DFT results

* MoNbSe2Te2 (P3m1): DFT-HSE06 (remark: doubtful: it includes the strain energy of another functional's geometry) formation energy -0.6 eV/atom